First-principles data

| formula | case | functional | remark | isotropic component of the aluminum-27 hyperfine interaction [MHz] | ²⁷Al anisotropic hyperfine constant b (A∥ = a + 2b) [MHz] |
|---|---|---|---|---|---|
| 2H-AlN | Ca_Al–Mg_Al center, charge -1, spin 1/2, about Cs symmetry, nucleus: Al with 4 N at 1.86 to 1.89 Å, 1.86 Å from the atom with the most spin, mean of 2 alike | r²SCAN on HSE06 geometries | the isotropic part lacks core polarization | -28.6 | 0.69 |
| alpha-Al2O3 | La_Al–Va_O center, charge +1, spin 1/2, about C1 symmetry, nucleus: Al with 5 O at 1.81 to 1.96 Å, with the most spin | HSE06 | the isotropic part lacks core polarization | 239 | 18.3 |